| formula | system | theory | remark | result |
|---|---|---|---|---|
| dissociation of SiCl3N(C(CH3)(NCH3))(CH3)* into SiCl2N(C(CH3)(NCH3))(CH3)* and Cl* on Ni/Si-terminated NiSi(111) | - | r2SCAN+rVV10//rev-vdW-DF2 | the same calculation in rev-vdW-DF2 missed its lab check; a lower, chelated state may have been missed | activation barrier from the adsorbed reactant 0.90 eV |
| a-Si2N2O (1.7 NH2 nm⁻², 3.4 OH nm⁻², 3.4 NH nm⁻²) | etch step (*NH)2(*O)Si(OH) + HCl(g) → (*NH)(*O)SiCl(OH) + *NH2 (HCl breaking the Si-N back bond), at the Si that starts bonded to O at 1.62, O at 1.66, N at 1.70 and N at 1.73 Å, whose 1.73 Å bond breaks, 1.18 nm² cell | HSE06-D3(BJ)//r2SCAN+rVV10 | r2SCAN+rVV10 missed its lab check on barriers; a higher saddle may lie on the way; its edge-sharing tetrahedra may be unusually reactive; one patch of a glass that a learned potential made; one site of one small amorphous model; the saddle covers only a later part of the step; the surface is metastable, as it has a lower form | transition-state energy (relative to the separated reactants) 0.05 eV |
| aniline adsorbed on bare TiN(111), ending in Ti | coverage 1.08 per nm², intact | r2SCAN+rVV10 | the slab's magnetism is unchecked; the slab's magnetism is probably much exaggerated | deformation energy of the surface 0.15 eV; deformation energy of the adsorbate 4.74 eV; interaction energy of the deformed adsorbate and surface -9.28 eV; nonlocal dispersion term of the adsorption energy -0.69 eV |
| isolated system of one neutral phosphorus atom and one neutral lanthanum atom | lowest electronic state found, relative to the separate atoms | scalar-relativistic LDA | not checked against measurements | interaction energy (0.25 Å apart) 8768.7 eV; interaction energy (0.3 Å apart) 5807.4 eV; interaction energy (0.35 Å apart) 3913.0 eV; interaction energy (0.4 Å apart) 2728.9 eV; interaction energy (0.45 Å apart) 1974.0 eV; interaction energy (0.5 Å apart) 1472.9 eV |
| Mo(PF3)6 on Mo(110) with 4.6 preadsorbed N atoms per nm² | 1.75 nm² cell | rev-vdW-DF2 | the search may have missed a lower arrangement of the layer | net Bader charge on the adsorbate -0.09 e; work function change on adsorption -0.08 eV; highest harmonic wavenumber of the adsorbate 911 cm-1 |
| gas-phase ligand exchange Pt(MeCp)(CH3)3 + AlCl3 → Pt(CH3)3Cl + Al(MeCp)Cl2 | - | transition-state theory with Eckart tunneling on PW6B95-D3(BJ)//ωB97X-D3(BJ) | not checked against measurements; in ωB97M-V at 300 °C it's limited by the products' separation, so only an upper bound; overstated, as the saddle lies below the reactants | log10 of the rate constant in cm³ molecule⁻¹ s⁻¹ (100 °C, high-pressure limit) -20.1; log10 of the rate constant in cm³ molecule⁻¹ s⁻¹ (200 °C, high-pressure limit) -17.6; log10 of the rate constant in cm³ molecule⁻¹ s⁻¹ (300 °C, high-pressure limit) -16.0; log10 of the rate constant in cm³ molecule⁻¹ s⁻¹ (400 °C, high-pressure limit) -14.9 |
| breakup of surface-bound CH3CH2CH into an adsorbed CH3CH2C fragment and one hydrogen adatom on the scandium/silicon-terminated (010) face of ScSi (c the shortest axis, b the longest) | - | rev-vdW-DF2 | not checked against measurements; the program warned about an electronic state | reaction energy (each species adsorbed separately) -0.19 eV |
| amorphous In-Ga-Zn oxide (In:Ga:Zn = 10:1:1) | O atom (bonded to 4 In; 2.64 Å from the defect) at interstitial H (charge -1; as a hydroxyl; nearest metals In at 2.5 Å, In at 2.6 Å, In at 2.8 Å, In at 2.8 Å and Zn at 3.4 Å) | HSE06 on r2SCAN geometries | such values missed their lab check; a learned potential made the glass; it may ionize in a larger cell; metals trap two of the electrons, and in HSE06 such forms are almost never as stable as charge +1 | quadrupole coupling C_Q of ¹⁷O 1.46 MHz |
| reaction 3 MoH2Cp2(g) + SiH3CH3(g) → Mo3Si(s) + 31/5 CpH(g) + 12/5 H2(g) | - | rev-vdW-DF2 | this method missed its lab check, putting depositions too far uphill | electronic reaction energy 0.14 eV; reaction free energy with each gas at 1 bar (200 °C) -3.19 eV; reaction free energy with each gas at 1 bar (300 °C) -3.88 eV; reaction free energy with each gas at 1 bar (400 °C) -4.56 eV |
| Cu self-diffusion along the coincidence interface of Cu(111) with Mo(110) | matched at 10:8 surface cells, rotated by 5.3°, Mo strained by 0.3% and -1.7% | RPBE | the same calculation in r2SCAN missed its lab check; an idealized interface | formation energy of the Cu vacancy 0.91 eV; formation energy of the Cu self-interstitial 1.96 eV |
| reaction MoCl4(g) + 4 SiH3N(CH3)2(g) → MoSi2(s) + 4 HN(CH3)2(g) + 2 SiCl2(g) + 4 H2(g) | - | optB88-vdW//rev-vdW-DF2 | this method missed its lab check, putting depositions too far uphill | electronic reaction energy 0.13 eV; reaction free energy with each gas at 1 bar (200 °C) -2.62 eV; reaction free energy with each gas at 1 bar (300 °C) -3.19 eV; reaction free energy with each gas at 1 bar (400 °C) -3.76 eV |
| In-Zn-O in the amorphous phase (In:Zn at. ratio 2:1) | O atom (bonded to 2 In and 1 Zn; 2.90 Å from the defect) at an O vacancy (charge 0; the missing O was bonded to 3 In and 1 Zn; nearest metals In at 1.7 Å, Zn at 1.8 Å, In at 2.2 Å, In at 3.0 Å and In at 3.3 Å) | r2SCAN | such values missed their lab check; a learned potential made the glass; it may ionize in a larger cell | quadrupole coupling C_Q of ¹⁷O 5.05 MHz; field-gradient asymmetry η 0.53 |